First-principles data

Formula, Space group, System, Theory, Be s contribution to the monolayer conduction band minimum [%], Relative Be-p weight at the conduction band edge of the isolated layer [%], Cl s contribution to the monolayer conduction band minimum [%], Relative Cl-p weight at the conduction band edge of the isolated layer [%], H s contribution to the monolayer conduction band minimum [%]
orthorhombic BeClH, Cmc21, orbitals: Be Cl H, r2SCAN+rVV10, 1, 73, 11, 4, 1